First-principles data

We ran PET-OMat-S (machine-learned potential) on ordered Hf0.5Zr0.5Ta0.25Nb0.75Sn in No. 5 and found that its GH is 38.41 GPa, its Young's modulus (Voigt–Reuss–Hill average) is 104.5 GPa, its ω_max(Γ) of the simulation cell is 238.9 1/cm, its VRH Poisson's ratio is 0.361, its aggregate compressional wave velocity VP is 4.290 km s⁻¹ and its polycrystalline shear wave velocity is 2.002 km s⁻¹.
We ran r²SCAN+D3(BJ)-ATM on the (110) surface of TaMoO4 in I41md (4.9 Å film) and found that its WF is 5.5 eV.
When Te substituting for Se (next to 1 Au and 3 Ni) in AuNi5Se8 in I-4m2 (1 in 16) is calculated with mTASK, the density of electronic states g(E) within roughly 0.4 eV on either side of the Fermi level is 0.561 states/eV per atom.
When a (101)-oriented Ca5Au4Ge surface in No. 123 (10.4 Å thin film) is calculated with PET-OMAD-S (machine-learned potential), the E_surf is 0.9 J m⁻².
We ran optB86b-vdW on a Cd_Hf center in tetragonal SrHfO3 (1-in-6 replacement) and found that its M_tot per cell is 2 μB and its largest local magnetic moment (spin contribution) is 0.289 μB.
We ran DFT-r2SCAN on a (11-20)-oriented Ba2RhNi surface in No. 160 (4.2 Å thin film) and found that its average nearest-neighbor distance is 2.629 Å, its film thickness t from the outermost nuclear positions is 2.842 Å and its minimum interatomic distance is 2.339 Å.
When ordered KNi2Te0.5Se1.5 in No. 38 is calculated with DFT-r2SCAN, the mean nearest-neighbour (NN) distance of selenium for a coordination number of 4 is 2.361 Å.
We ran PET-MAD-S 1.6 (machine-learned potential) on a Vac_W⁰ center in W3Mo3RuIr in No. 146 (32-atom host supercell, chemical potentials taken from the elemental phases) and found that its energy of formation is 2.7 eV.
When BaN3Br in No. 11 is calculated with DFT-HSE06, the E_form is -0.9 eV/atom.
When Zn substituting for In in Rh2PtIn in P4/mmm (1 in 8) is calculated with DFT-HSE06, the density of electronic states g(E) within roughly 0.4 eV on either side of the Fermi level is 0.534 states/eV per atom.
We ran DFT-HSE06 on a (101)-oriented MoCu surface in No. 123 (8.7 Å thin film) and found that its density of electronic states g(E) within roughly 0.2 eV on either side of the Fermi level is 0.532 states/eV per atom.
We ran DD-RSH-CAM on PbFe2P4O14 in P-1 (remark: not the ground state) and found that its computed widest band gap in the vicinity of the Fermi level is 6.236 eV, its computed gap between the highest occupied and lowest unoccupied levels is 6.236 eV and its largest local magnetic moment (spin contribution) is 4.449 μB.